Computed values

TlKCl2 (R-3m); HSE06; mean atomic volume 33.3 Å^3/atom
ordered Ta1.5Nb0.5WCu (Pmm2); PET-OMat-S (machine-learned potential); mean atomic volume 16.2 Å^3/atom
Ba2LaAgF8 (I4/mmm); r2SCAN; mean atomic volume 18.0 Å^3/atom
InMnO3 (P6_3/mmc), 3 GPa; HSE06; mean atomic volume 11.4 Å^3/atom
ordered Mg0.5Cd0.25Hg0.25Se (I-4); BEEF-vdW; mean atomic volume 29.1 Å^3/atom
Heusler Fe2GaV, -2.25% (001) biaxial strain; PET-MAD-S 1.6 (machine-learned potential); mean atomic volume 11.0 Å^3/atom
Pb3SnSe3Te (R3m); r2SCAN; mean atomic volume 30.3 Å^3/atom
ScIn2AlN4 (R-3m); r2SCAN; mean atomic volume 11.3 Å^3/atom
TiCu3 (Pm-3m); PBEsol; mean atomic volume 12.9 Å^3/atom
BeCdZn2S4 (R3m); r2SCAN; mean atomic volume 19.6 Å^3/atom
K5AuI4 (I4/mmm); LDA; mean atomic volume 38.6 Å^3/atom
BaIr2As2 (I4/mmm); rev-vdW-DF2; mean atomic volume 21.3 Å^3/atom
Cd2TlPN4 (Pmn21); r2SCAN; mean atomic volume 13.9 Å^3/atom
Ta4Au (Fmmm), -3% (010) biaxial strain; EAM (force field) (remark: doubtful: it relaxed to a cell whose proportions differ from the given one's by over 8%); mean atomic volume 17.6 Å^3/atom
AlRh2NiC (P4/mmm); r2SCAN; mean atomic volume 12.1 Å^3/atom
YScO2 (R-3m); PET-OMat-S (machine-learned potential); mean atomic volume 16.9 Å^3/atom